Calculated properties

At the DFT (r2SCAN) level, a Ga atom (bonded to 4 O at 1.84 to 1.89 Å) (the lower in coupling of 2 such) in amorphous InGaO_x (In/Ga = 1/5) (pristine structure from quench run 1) (remark: such values missed their lab check; a learned potential made the glass) shows a ⁷¹Ga NMR quadrupolar coupling parameter C_Q of -3.6 MHz and an EFG tensor asymmetry of 0.87.
At the HSE06 on r²SCAN geometries level, a Ga atom (neighbours O at 1.82, 1.84, 1.86 and 1.87 Å; nearest metal Zn at 2.98 Å; 1.94 Å from the defect) at an O vacancy (charge +2; the missing O was bonded to 1 In and 2 Ga; nearest metals Ga at 1.9 Å, Ga at 2.2 Å, In at 2.3 Å, Zn at 2.8 Å and Zn at 2.9 Å) in InGaZnO4 in the amorphous state (remark: such values missed their lab check; a learned potential made the glass; the sign means little, as η is near 1) shows a ⁷¹Ga NMR quadrupolar coupling parameter C_Q of 10.8 MHz and an EFG tensor asymmetry of 0.95.
At the LAK on r²SCAN geometries level, a Ga atom (bonded to 5 O; 2.58 Å from the defect) at interstitial H (charge +1; as a hydroxyl; nearest metals Ga at 2.6 Å, Zn at 2.6 Å, Ga at 2.6 Å, Ga at 2.9 Å and Ga at 3.3 Å) in In-Ga-Zn oxide (amorphous, 2:3:1 metal atomic ratio) (remark: such values missed their lab check; a learned potential made the glass; the sign means little, as η is near 1) shows a ⁷¹Ga NMR quadrupolar coupling parameter C_Q of -18.7 MHz.
According to HSE06 on r²SCAN geometries, a Ga atom (bonded to 4 O; 2.39 Å from the defect) at interstitial H (charge -1; as a hydroxyl; nearest metals Ga at 2.4 Å, Zn at 2.6 Å, Zn at 2.8 Å, In at 2.9 Å and Ga at 3.0 Å) in In-Ga-Zn oxide (amorphous, 4:2:3 metal atomic ratio) (remark: such values missed their lab check; a learned potential made the glass; metals trap two of the electrons, and in HSE06 such forms are almost never as stable as charge +1) has a ⁷¹Ga NMR quadrupolar coupling parameter C_Q of 16.0 MHz.
At the DFT (r2SCAN) level, a Ga atom (bonded to 4 O; 3.88 Å from the defect) at an O vacancy holding one H (charge -1; as H on metal; the missing O was bonded to 2 In and 1 Ga; nearest metals Ga at 1.8 Å, In at 1.8 Å, In at 2.0 Å, Ga at 3.2 Å and Ga at 3.2 Å) in In-Ga-Zn oxide (amorphous, 1:3:2 metal atomic ratio) (remark: such values missed their lab check; a learned potential made the glass; it may ionize in a larger cell; metals trap two of the electrons, and in HSE06 such forms are almost never as stable as charge +1; the sign means little, as η is near 1) shows a ⁷¹Ga NMR quadrupolar coupling parameter C_Q of 18.5 MHz and an EFG tensor asymmetry of 0.94.
According to HSE06 on r²SCAN geometries, a Ga atom (bonded to 4 O; 2.43 Å from the defect) at interstitial H (charge -1; as H on metal; nearest metals Ga at 1.6 Å, Ga at 2.4 Å, Ga at 2.7 Å, Ga at 2.8 Å and Zn at 3.4 Å) in amorphous In-Ga-Zn oxide (In:Ga:Zn = 1:2:1) (remark: such values missed their lab check; a learned potential made the glass; usually not the lowest form at this charge) has a ⁷¹Ga NMR quadrupolar coupling parameter C_Q of 20.8 MHz.
According to LAK on r²SCAN geometries, a Ga atom (bonded to 4 O; to 5 O without the defect; 3.24 Å from the defect) at interstitial H (charge -1; as a hydroxyl; nearest metals Ga at 2.4 Å, Ga at 2.4 Å, Ga at 2.5 Å, Ga at 2.8 Å and Ga at 3.2 Å) in amorphous Ga2O3 (remark: such values missed their lab check; a learned potential made the glass; metals trap two of the electrons, and in HSE06 such forms are almost never as stable as charge +1; includes a lasting rearrangement of the glass; the sign means little, as η is near 1) has a ⁷¹Ga NMR quadrupolar coupling parameter C_Q of 19.2 MHz.
According to HSE06 on r²SCAN geometries, a Ga atom (bonded to 5 O; 2.70 Å from the defect) at interstitial H (charge +1; as a hydroxyl; nearest metals Zn at 2.6 Å, Ga at 2.7 Å, Zn at 2.8 Å, Zn at 2.8 Å and In at 2.9 Å) in In-Ga-Zn oxide (amorphous, 5:1:6 metal atomic ratio) (remark: such values missed their lab check; a learned potential made the glass) has a ⁷¹Ga NMR quadrupolar coupling parameter C_Q of 28.4 MHz.
At the r²SCAN with semicore states level, a Ga atom (bonded to 4 O at 1.79 to 1.92 Å) in amorphous In-Ga-Zn oxide (In:Ga:Zn = 2:2:1) (defect-free, quenched sample 2) (remark: such values missed their lab check; a learned potential made the glass) shows a ⁷¹Ga NMR quadrupolar coupling parameter C_Q of -24.4 MHz.
At the DFT (r2SCAN) level, a Ga atom (neighbours O at 1.82, 1.87, 1.92 and 1.96 Å; nearest metal Ga at 3.03 Å; 2.44 Å from the defect) at an O vacancy (charge +2; the missing O was bonded to 3 Ga; nearest metals Ga at 2.0 Å, Ga at 2.2 Å, Ga at 2.4 Å, Zn at 3.1 Å and Ga at 3.1 Å) in amorphous Ga-Zn oxide (Ga:Zn = 2:1) (remark: such values missed their lab check; a learned potential made the glass) shows a ⁷¹Ga NMR quadrupolar coupling parameter C_Q of 43.7 MHz and an EFG tensor asymmetry of 0.22.
According to HSE06 on r²SCAN geometries, a Ga atom (bonded to 4 O; 2.39 Å from the defect) at interstitial H (charge -1; as a hydroxyl; nearest metals Ga at 2.4 Å, Zn at 2.5 Å, Zn at 2.5 Å, Ga at 2.8 Å and In at 3.0 Å) in In-Ga-Zn oxide (amorphous, 1:4:1 metal atomic ratio) (remark: such values missed their lab check; a learned potential made the glass; it may ionize in a larger cell; metals trap two of the electrons, and in HSE06 such forms are almost never as stable as charge +1) has a ⁷¹Ga NMR quadrupolar coupling parameter C_Q of 12.5 MHz.
According to DFT (r2SCAN), a Ga atom (bonded to 4 O; 3.52 Å from the defect) at an O vacancy (charge +2; the missing O was bonded to 2 In and 2 Zn; nearest metals Zn at 2.2 Å, Zn at 2.4 Å, In at 2.5 Å, In at 2.7 Å and Ga at 2.9 Å) in In-Ga-Zn oxide (amorphous, 2:1:1 metal atomic ratio) (remark: such values missed their lab check; a learned potential made the glass; includes a lasting rearrangement of the glass) has a ⁷¹Ga NMR quadrupolar coupling parameter C_Q of 22.1 MHz and an EFG tensor asymmetry of 0.34.
According to HSE06 on r²SCAN geometries, a Ga atom (bonded to 5 O; 3.62 Å from the defect) at interstitial H (charge -1; as a hydroxyl; nearest metals In at 2.6 Å, In at 2.6 Å, Zn at 2.7 Å, In at 2.8 Å and In at 2.8 Å) in In-Ga-Zn oxide (amorphous, 4:1:1 metal atomic ratio) (remark: such values missed their lab check; a learned potential made the glass; metals trap two of the electrons, and in HSE06 such forms are almost never as stable as charge +1) has a ⁷¹Ga NMR quadrupolar coupling parameter C_Q of -14.3 MHz.
According to DFT (r2SCAN), a Ga atom (bonded to 4 O; 3.28 Å from the defect) at interstitial H (charge -1; as H on metal; nearest metals Zn at 1.7 Å, In at 1.9 Å, In at 2.8 Å, Zn at 3.0 Å and Zn at 3.2 Å) in In-Ga-Zn oxide (amorphous, 3:1:2 metal atomic ratio) (remark: such values missed their lab check; a learned potential made the glass; usually not the lowest form at this charge; includes a lasting rearrangement of the glass) has a ⁷¹Ga NMR quadrupolar coupling parameter C_Q of -7.6 MHz and an EFG tensor asymmetry of 0.64.
According to DFT (r2SCAN), a Ga atom (bonded to 4 O; 2.40 Å from the defect) at interstitial H (charge -1; as a hydroxyl; nearest metals Ga at 2.4 Å, Ga at 2.6 Å, Ga at 2.6 Å, Ga at 2.8 Å and Zn at 2.8 Å) in amorphous Ga-Zn oxide (Ga:Zn = 5:1) (remark: such values missed their lab check; a learned potential made the glass; it may ionize in a larger cell; metals trap two of the electrons, and in HSE06 such forms are almost never as stable as charge +1; includes a lasting rearrangement of the glass) has a ⁷¹Ga NMR quadrupolar coupling parameter C_Q of 7.8 MHz and an EFG tensor asymmetry of 0.79.
According to HSE06 on r²SCAN geometries, a Ga atom (bonded to 6 O; 3.97 Å from the defect) at interstitial H (charge -1; as H on metal; nearest metals In at 1.8 Å, Ga at 2.1 Å, Ga at 3.1 Å, Ga at 3.4 Å and Ga at 3.7 Å) in amorphous InGaO_x (In/Ga = 1/2) (remark: such values missed their lab check; a learned potential made the glass; usually not the lowest form at this charge) has a ⁷¹Ga NMR quadrupolar coupling parameter C_Q of 13.6 MHz.